First-principles data

We ran r²SCAN+rVV10 on Nb$_2$PtSe$_4$S$_2$ in C2/m and found that its bulk modulus is 44 GPa.
When YCuGe in P63/mmc is calculated with r2SCAN, the volume is 19.1 Å³ per atom.